Computed values

Within AM05, trigonal BiCdCsCl<sub>6</sub> [P312] is found to have a mean high-frequency relative permittivity of 2.936, a static refractive index n(0) averaged over directions of 1.713 and a signed birefringence (n<sub>ε</sub> − n<sub>ω</sub>) of -0.161.

Within SevenNet-l3i5 (machine-learned potential), tetragonal WCaO<sub>4</sub> is found to have a wavenumber of the lowest-lying optical phonon at the Brillouin zone centre (negative if imaginary) of 69.20 cm⁻¹.